formula	symmetry	case	theory	result
Li2PbGeSe4	I-42m, No. 121	-	WC	volume 23.7 A^3/atom
ordered Cs0.5Rb0.5ZnSb	P-3m1, No. 164	same cell size and shape as CsRbZn2As2	PBEsol+D3(BJ)	calculated E_gap 0.00 eV
BSi2P	I-42d, No. 122	-	PET-MAD-S 1.6+D3(BJ) (machine-learned potential)	C44 108.3 GPa; VRH Poisson's ratio 0.227; Vickers hardness (empirical model) 13.01 GPa; polycrystalline longitudinal sound velocity 9.464 km s⁻¹; transverse sound velocity vt of the polycrystalline aggregate 5.626 km s⁻¹; θD from the mean sound velocity 753.0 K
BaAg2SnS2Te2	C2, No. 5	-	PBEsol	calculated E_gap 0.41 eV
ordered Mg0.2Zn0.8Se	R3m, No. 160	-	B3LYP+SOC	volume 24.7 A^3/atom
magnesium boron nitride	P63/mmc, No. 194	at 8 GPa	SCAN0	calculated Eg^dir 3.603 eV
Mg3SnS4	P4/mmm, No. 123	+5.4% shear, axes [100] and [001]	r2SCAN+SOC	density of states within about 0.2 eV of the Fermi energy 0.018 states/eV per atom; total energy per atom referenced to zero strain 6.821 meV/atom; tangential stress 2.059 GPa
LaCaSi4	P-3m1, No. 164	same cell size and shape as SrCaSi4	r2SCAN	calculated E_gap 0.00 eV
YPSe4	P-1, No. 2	at 1.5 GPa	r2SCAN+D3(BJ)	calculated Eg^dir 1.391 eV
SnPb4S2Te3	Cm, No. 8	-	r2SCAN-L	formation energy -0.52 eV/atom
SrMgS2O8	R-3, No. 148	-	r2SCAN+D3(BJ)	formation energy -2.32 eV/atom
CuAlW2O8	C2/c, No. 15	-	HSEsol	bulk modulus 171 GPa